Simulation summary

## single O atom adsorbed on Cu(111)
PBEsol results
remark: the same calculation in r2SCAN+rVV10 missed its lab check on barriers
ΔE<sub>hop</sub>, easy direction: 0.400 eV

## a single Mo adatom on Mo(110) with Si in a quarter of its top layer
PBEsol results
remark: not checked against measurements; the added element's arrangement is assumed
ΔE<sub>hop</sub>, easy direction: 0.880 eV
adatom–substrate atom exchange barrier: 0.818 eV

## single Rh atom adsorbed on Ru(10-10)
r²SCAN+rVV10 results
remark: this method missed its lab check on barriers; the slab's magnetism may be an artefact
ΔE<sub>hop</sub>, easy direction: 0.513 eV
E<sub>a</sub> for hopping along the second-fastest diffusion direction: 1.374 eV